Computed values

8H-SiC was studied in r²SCAN, where its in-plane electron effective mass m*ab equals 0.34 m_e and its me* along c equals 0.62 m_e. When SiC (4H, P63mc) is measured, the electron mass is 0.42 m_e (in the basal plane, 298 K) and the electron mass is 0.29 m_e (along c, axially averaged analysis, ODCR). Within r2SCAN+rVV10, Cs3Sb [P63/mmc] is found to have an in-plane electron effective mass m*ab of 0.26 m_e and a me* along c of 0.20 m_e. Within r2SCAN+rVV10, rhombohedral Tl3Ac3US8 [R-3m] is found to have an in-plane electron effective mass m*ab of 2.0 m_e and a me* along c of 35 m_e. Within r2SCAN+rVV10, monoclinic Rb2Mg3Br8 [C2/m] is found to have an effective electron mass at 4° to the c direction of 0.39 m_e and a conduction-band effective mass normal to that direction of 0.36 m_e.